First-principles data

Crystal	Symmetry	Case	Functional	CBM depth below vacuum [eV]
Al2PAs	I-42d	(110) surface, 7.9 Å film	DFT-r2SCAN	4.2
Al₂As₄BIn	R3m	(112̄0) facet, 7.9 Å thick film	DFT-HSE06	3.9